InGeTe3 [No. 162] was studied in r²SCAN+rVV10, where its ρ equals 5.94 g cm⁻³, its E_compound − E_competing phases equals -25 meV per atom and its energy of cohesion equals 3.11 eV per atom.

Within DFT-r2SCAN, OsGa3 [No. 136] is found to have a total magnetic moment per atom of 0.00 μ_B/atom.

Within DFT-r2SCAN, ScTi2Ga4 [I4/mmm] is found to have a maximum local magnetic moment of 0.66 μ_B, a volume magnetization μ0M of 0.00 T, an absolute value of the spin polarization at EF of 0.00 % and a lowest energy among non-FM spin configurations, referenced to FM of -11 meV per magnetic atom.

Within DFT-HSE06, GeSeS [No. 14] is found to have a calculated energy band gap of 2.86 eV.

Within r²SCAN+U, CuNb2O6 [No. 60] is found to have a maximum local magnetic moment of 0.74 μ_B, a volume magnetization μ0M of 0.00 T and a lowest energy among non-FM spin configurations, referenced to FM of -3 meV per magnetic atom.

Within DFT-r2SCAN, Zr2ZnC [P63/mmc] is found to have an average volume per atom of 17.1 Å3/atom.

Y2Mo3Si4 [No. 14] was studied in DFT-r2SCAN, where its bulk elastic modulus equals 164 GPa.

Within spin-polarised G₀W₀@HSE06, ZrVO4 [P2/c] is found to have an E(lowest unoccupied d) − E_CBM (G₀W₀/HSE06) of 0.00 eV.

Within DFT-r2SCAN, the (11-20) surface of BeGaPSe [No. 160] is found to have an ionisation energy of 5.82 eV.

Ti2ZnB2 [Cmmm] was studied in DFT-r2SCAN, where its shear elastic modulus equals 152.5 GPa and its E equals 356 GPa.

Within DFT-r2SCAN, DyZnGa [No. 194] is found to have a ρ of 8.29 g cm⁻³, an E_compound − E_competing phases of 29 meV per atom and a DOS(EF) of 0.38 per eV per atom.

Within DFT-r2SCAN, IrCu3 [No. 62] is found to have a ρ of 12.89 g cm⁻³, an E_compound − E_competing phases of 29 meV per atom, an energy of cohesion of 4.66 eV per atom and a DOS(EF) of 0.41 per eV per atom.